Simulation summary

harmonic transition-state theory on r2SCAN+rVV10//rev-vdW-DF2 gives the conversion of adsorbed Al(CH3)3Cl and adsorbed RhCl2 into adsorbed Al(CH3)2Cl and adsorbed Rh(CH3)Cl2 on Al/Rh-terminated RhAl(110) (remark: the same calculation in rev-vdW-DF2 missed its lab check on barriers; a pose with a barely broken bond is lower; the saddle is only one stage's, and another may be higher; DFT didn't follow the whole path) a log10 of the forward rate constant in s⁻¹ (200 °C, per site at unit coverages) of 5.2, a log10 of the forward rate constant in s⁻¹ (300 °C, per site at unit coverages) of 6.7 and a log10 of the forward rate constant in s⁻¹ (400 °C, per site at unit coverages) of 7.8.